First-principles data

BEEF-vdW predicts that Ir₂NiO₆(101) surface (#136) (thickness t = 8.0 Å) (remark: doubtful) has an electron work function of 6.53 eV. HSE06 predicts that Pt₂Cu(001) surface (#63) (thickness t = 3.9 Å) has an electron work function of 5.43 eV. LDA predicts that a (100)-oriented film of YHfSb (thickness: approx. 8 Å, indexing: ordered cell, substitution: Lu for outermost Y) has an electron work function of 4.09 eV. mBEEF gives a 2D form of TaSnS₄ (#12) (number of layers: 2) (remark: doubtful) an electron work function of 6.00 eV. PBEsol+SOC gives the (110) surface of DyPd2In (Fm-3m) (4.7 Å film) an electron work function of 3.27 eV. GAM gives half-Heusler HfRhAs(110) surface (thickness t = 12.7 Å) an electron work function of 3.82 eV. HISS predicts that Hf₂Zr₃N₄(101̄0) surface (#164) (thickness t = 11.1 Å) has an electron work function of 3.55 eV. HSE06 predicts that CoPt₂Ni(100) surface (#139) (thickness t = 7.5 Å) (remark: doubtful: the cells may be in different spin or electronic states, so their differences needn't come from the stated change) has an electron work function of 4.73 eV. LDA predicts that CaRuRhAs₂(100) surface (#119) (thickness t = 6.1 Å) has an electron work function of 4.35 eV. r2SCAN+D3(BJ)+SOC gives TiRuSi(010) surface (#62) (thickness t = 5.9 Å) an electron work function of 4.57 eV. PBEsol predicts that the (100) surface of HfZrTi2As2 (I4mm) (3.7 Å film) has an electron work function of 3.82 eV. OFR2 gives the (110) surface of CaY2Cu (P4/mmm) (12.4 Å film) an electron work function of 2.97 eV. r2SCAN predicts that MnPdS₂(112̄0) surface (#166) (thickness t = 7.8 Å) has an electron work function of 5.05 eV. HSE06 gives MgPdGa(100) surface (#62) (thickness t = 8.7 Å) an electron work function of 3.58 eV. HSE06 predicts that a (101̄0)-oriented film of BaSr (slab thickness of about 11 Å) has an electron work function of 2.42 eV. r2SCAN gives NiPtBi₂(112̄0) surface (#164) (thickness t = 6.4 Å) an electron work function of 4.50 eV.